r²SCAN predicts that ordered Hf0.5Zr0.5Se2 in R-3m has an atomic volume of 22 A^3/atom.
GGA-PBEsol predicts that GaAl3O6 in R3 (+1% uniaxial strain along [0001]) has an atomic volume of 9 A^3/atom.